First-principles data

wurtzite GaN, V_Ga–B_Ga pair, charge -3, C1 symmetry, local vibrational mode: the 4th highest of 6 found about its light atoms, mostly of atoms other than the defect's B, in a phonon gap by DFT-r2SCAN (remark: the defect has a further local mode, which wasn't calculated; further local modes may be missing) => share of the mode's kinetic energy (on an N 1.70 Å from the defect's B, the higher in share of 2 such) 0.34, share of the mode's kinetic energy (on an N 1.70 Å from the defect's B, the lower in share of 2 such) 0.27, share of the mode's kinetic energy (on an N 1.73 Å from the defect's B) 0.11, share of the mode's kinetic energy (on the defect's B) 0.06, share of the mode's kinetic energy (on an N 1.51 Å from the defect's B) 0.04
c-Si, Oᵢ–Hᵢ pair, charge -1, Cs symmetry, local vibrational mode: the 2nd highest of 5, an asymmetric Si-O-Si stretch by DFT-r2SCAN => share of the mode's kinetic energy (on the defect's O) 0.79, share of the mode's kinetic energy (on a Si 1.60 Å from the defect's O) 0.18, share of the mode's kinetic energy (on a Si 1.63 Å from the defect's H) 0.03, angle of the motion from a ⟨111⟩ direction (for the defect's O) 1 degrees
4H-SiC, Nᵢ defect, 4H polytype, charge 0, Cs symmetry, local vibrational mode: the highest of 4, mainly a stretch of C-N by DFT-r2SCAN => share of the mode's kinetic energy (on a C 1.38 Å from the defect's N) 0.52, share of the mode's kinetic energy (on the defect's N) 0.47, angle of the motion from the c axis (for the defect's N) 54 degrees
α-quartz SiO2 (P3221), N on O's site next to P on Si's site, charge 0, C1 symmetry, local vibrational mode: the 2nd highest of 3, mostly of atoms other than the defect's N and P, in a phonon gap by DFT-r2SCAN => share of the mode's kinetic energy (on an O 1.58 Å from the defect's P) 0.40, share of the mode's kinetic energy (on an O 1.57 Å from the defect's P, the higher in share of 2 such) 0.13, share of the mode's kinetic energy (on an O 1.57 Å from the defect's P, the lower in share of 2 such) 0.11, share of the mode's kinetic energy (on the defect's P) 0.09
monoclinic HfO2 (P21/c), C on O's site, charge +3, at a 3-fold site of O, C1 symmetry, local vibrational mode: the highest of 2 by DFT-r2SCAN => share of the mode's kinetic energy (on the defect's C) 0.61, share of the mode's kinetic energy (on an O 1.39 Å from the defect's C) 0.29, share of the mode's kinetic energy (on an O 1.41 Å from the defect's C) 0.09
α-Al2O3 (R-3c), Y on Al's site next to interstitial H, charge +1, C1 symmetry, local vibrational mode: the highest of 3, mainly a stretch of O-H by DFT-r2SCAN => share of the mode's kinetic energy (on the defect's H) 0.94, share of the mode's kinetic energy (on an O 0.99 Å from the defect's H) 0.06, angle of the motion from the c axis (for the defect's H) 40 degrees
beta-Si₃N₄, P_Si–Mg_Si pair, charge 0, C1 symmetry, local vibrational mode: the only one, mainly a stretch of N-P by DFT-r2SCAN => share of the mode's kinetic energy (on an N 1.57 Å from the defect's P) 0.70, share of the mode's kinetic energy (on the defect's P) 0.15